{"formula": "orthorhombic SbNO2F6", "sg": "Cmmm", "case": "at a pressure of 2 GPa", "xc": "r²SCAN+D3(BJ)", "lowest photon energy hν with α ≥ 10 μm⁻¹ [eV]": 4.933, "optical reflectance for 589 nm light [%]": 5.238, "real refractive index (589 nm)": 1.594, "imaginary refractive index (589 nm)": 0.000, "real refractive index (193 nm)": 1.790, "imaginary refractive index (193 nm)": 0.103}
{"formula": "Cd5MgS5Se", "sg": "Cm", "xc": "LDA", "calculated bandgap energy [eV]": 1.00}
{"formula": "trigonal Pb3Pt3Se5Te", "sg": "P3m1", "xc": "r²SCAN+rVV10", "calculated bandgap energy [eV]": 0.00}
{"formula": "monoclinic C16H24Br4CuN2", "sg": "C2", "case": "cell parameters taken from C16H24Cl4CuN2", "xc": "HSE06+D3", "mean NN distance [Å]": 1.227, "average distance from the Br site to its 3 nearest neighbors [Å]": 2.445}
{"formula": "orthorhombic Au2NiCo3Mn2N", "sg": "Fmm2", "case": "(001) in-plane biaxial strain of -1.5%", "xc": "HSEsol", "total magnetic moment per atom [μB per atom]": 1.58}
{"formula": "Mn2N", "sg": "P-31m", "case": "spins up-up-down", "xc": "PBEsol+SOC", "total magnetic moment per atom [μB per atom]": 0.41}
{"formula": "rhombohedral ScRh4In3 intermetallic", "sg": "R-3m", "case": "[1-100]–[0001] shear strain: +4.5%", "xc": "PET-OMat-S (machine-learned potential)", "strain energy [meV atom⁻¹]": 5.401, "stress in shear [GPa]": 2.384}
{"formula": "tetragonal HfCrAl6 intermetallic", "sg": "P4/mmm", "xc": "PBEsol", "average volume per atom [A^3/atom]": 15.6}
{"formula": "monoclinic Al3In3Se2Te4", "sg": "Cm", "case": "(001) in-plane biaxial strain of +0.5%", "xc": "HSE06+D3", "lattice parameter a [Å]": 18.97, "unit-cell edge length b [Å]": 4.074, "c lattice constant [Å]": 10.59, "density [g/cm^3]": 4.633, "mean NN distance [Å]": 2.630, "distance from aluminum to the closest atom in its first coordination shell [Å]": 2.501}
{"formula": "monoclinic Li2GeSe3", "sg": "Cm", "xc": "MACE-MPA-0 (machine-learned potential)", "shear modulus (VRH average) [GPa]": 8.60, "VRH Young's modulus [GPa]": 22.60, "VRH Poisson's ratio": 0.314, "longitudinal sound speed in the polycrystalline material [km s⁻¹]": 2.956, "transverse sound velocity vt of the polycrystalline aggregate [km s⁻¹]": 1.540, "Debye temperature derived from elastic moduli [K]": 176.2}
{"formula": "C22H18O2", "sg": "P-1", "case": "at 2 GPa", "xc": "SG4", "calculated bandgap energy [eV]": 1.90}
{"formula": "rhombohedral hafnium niobium molybdenum sulfide (HfNbMoS6)", "sg": "R3", "xc": "rVV10", "remark": "not the ground state", "average volume per atom [A^3/atom]": 20.2}